Simulation summary

1. transition state in the aqueous cleavage of the Si-Si bond of Si(SiH3)2(OH)-SiH3 (a cluster model of silicon) by acid hydrolysis with H3O⁺, 3 further explicit waters, etchant at 1 mol/L, direct path with no adduct; at this point: Si-O forms, Si-Si breaks and 3 H transfers: B3LYP-D4/C-PCM silicon–silicon separation along the bond to the leaving group 3.625 Å, imaginary frequency (absolute value) 43 1/cm, Si···O distance for the bond being formed 1.691 Å, angle between the incoming and leaving groups at the reaction center 166 deg
2. reactant complex for gas-phase oxidative addition of Si₂H₆ to Pt(PF₃)₃ to give Pt(SiH₃)₂(PF₃)₃, singlet: ωB97X-D3(BJ) internuclear distance R(Si-Si) of the bond that undergoes scission 2.32 Å, Mayer bond index of the scissile Si–Si bond 0.94, Pt–Si distance for the shorter bond formed in the reaction 2.47 Å, MBO of the shorter Pt–Si bond formed by the reaction 0.55, platinum–silicon distance of the longer bond formed during the reaction 3.74 Å, Mayer bond order (MBO) of the longer Pt–Si bond made in the reaction 0.00
3. second transition state in the aqueous oxidation of the Si-Si bond of Si(SiH3)F2-SiH3 (a cluster model of silicon) by HO2⁻, 3 further explicit waters, etchant at 1 mol/L, multistep oxidation; at this point: Si-O forms and Si-O breaks: B3LYP-D4/C-PCM silicon–silicon separation along the bond to the leaving group 2.359 Å, imaginary frequency (absolute value) 44 1/cm
4. the intermediate in the aqueous cleavage of the Si-Si bond of Si(SiH3)2(OH)-SiH3 (a cluster model of silicon) by HF2⁻, no further explicit waters, etchant at 1 mol/L, associative path; at this point: adduct: B3LYP-D4/C-PCM silicon–silicon separation along the bond to the leaving group 2.349 Å, interatomic distance between Si and F in the new bond 1.795 Å, ∠(new ligand–central atom–leaving group) 93 deg
5. the gas-phase silylation Si(CH3)3(N(CH3)2) + SiH4 → CH3N(CH3)Si(CH3)2SiH3 + CH4: ωB97X-D3(BJ) Si-Si distance (new bond in the first product) 2.35 Å, Si-Si Mayer bond order (new bond in the first product) 0.92, q_Hirshfeld(Si) at the reaction site in the first product 0.32 e, H-C bond length in the second product (bond formed by the reaction) 1.10 Å, MBO(H–C) for the new bond in the second product 1.00
6. first intermediate in the aqueous cleavage of the Si-Si bond of Si(OH)3-SiH3 (a cluster model of silicon) by OH⁻, 6 further explicit waters, etchant at 1 mol/L, associative path; at this point: adduct: B3LYP-D4/C-PCM silicon–silicon separation along the bond to the leaving group 2.363 Å
7. intermediate in the aqueous oxidation of the Si-Si bond of SiF3-SiH3 (a cluster model of silicon) by peracetic acid, 3 further explicit waters, etchant at 1 mol/L, multistep oxidation; at this point: adduct: B3LYP-D4/C-PCM silicon–silicon separation along the bond to the leaving group 2.358 Å, interatomic distance between Si and O in the new bond 1.808 Å, ∠(new ligand–central atom–leaving group) 87 deg
8. intermediate in the aqueous cleavage of the Si-Si bond of Si(SiH3)3-SiH3 (a cluster model of silicon) by OH⁻, 3 further explicit waters, etchant at 1 mol/L, direct path with no adduct; at this point: with the bond broken and a new group on the center: B3LYP-D4/C-PCM silicon–silicon separation along the bond to the leaving group 2.937 Å, interatomic distance between Si and O in the new bond 1.752 Å, ∠(new ligand–central atom–leaving group) 177 deg